Simulation summary

Formula & Case & Theory & Remark & E_ads (negative if bound) [eV] & Adsorption energy relative to that on the clean surface (positive = destabilized) [eV] \\
\hline
HCN on N-precovered Ir(111) (3.9 N/nm²) & 1.03 nm² cell & optB88-vdW//rev-vdW-DF2 & the same calculation in rev-vdW-DF2 missed its lab check on clean surfaces & -1.04 & 0.24 \\